Calculated properties

ωB97M-V//PBE0-D3(BJ) run on gas-phase reaction In(Me-amd) + H2O → In(OH) + HMe-amd, Me-amd: N,N'-dimethylacetamidinato (remark: not checked against measurements) finished: Gibbs free energy of reaction at 298 K and 1 bar = 8 kJ/mol, Gibbs free energy of reaction at 500 K and 1 bar = 3 kJ/mol, Gibbs free energy of reaction at 700 K and 1 bar = -2 kJ/mol
ωB97M-V//PBE0-D3(BJ) run on gas-phase reaction Zr(OtBu)4 → Zr(OH)(OtBu)3 + Me2C=CH2 (remark: not checked against measurements) finished: Gibbs free energy of reaction at 298 K and 1 bar = 18 kJ/mol, Gibbs free energy of reaction at 500 K and 1 bar = -22 kJ/mol